Computed values

Formula & System & Theory & Total net spin on magnesium atoms [electrons] & Total net spin on oxygen atoms [electrons] & Total net spin on vanadium atoms [electrons] \\
\hline
rock-salt MgO & vanadium incorporated on the Mg sublattice, charge +2, spin 1/2, about D4h symmetry & PBEsol on HSE06 geometries & 0.01 & 0.06 & 0.93 \\